## a-Ta₂O₅ (4.7 OH/nm²), bis(ethylcyclopentadienyl)ruthenium adsorbed on a full inhibitor layer of aniline (bound by aniline + OH* → C6H6N* + H2O; 3.9 per nm²), less one molecule per cell,, 1.27 nm² supercell
transition-state theory on optB88-vdW//r²SCAN+rVV10 results
remark: not checked against measurements; crowded by its periodic images; one patch of a glass that a learned potential made; the slab has a lower form; with estimated vibrations
Arrhenius Ea for molecular desorption at 250 °C: 0.83 eV
log10(k_des/s⁻¹) for molecular desorption at 150 °C: 8.4
log10(k_des/s⁻¹) for molecular desorption at 250 °C: 10.3
log10(k_des/s⁻¹) for molecular desorption at 350 °C: 11.5

## product complex of the gas-phase reaction Hf(N(CH3)2)4 + Si(OH)(NH2)3 → Hf(OSi(NH2)3)(N(CH3)2)3 + HN(CH3)2, singlet; second reactant: a molecular model of a silanol on nitride; surface modeled: silicon nitride
r²SCAN-D4//ωB97X-D3(BJ) results
remark: not checked against measurements
enthalpy relative to the separated reactants at 298 K: -164.0 kJ/mol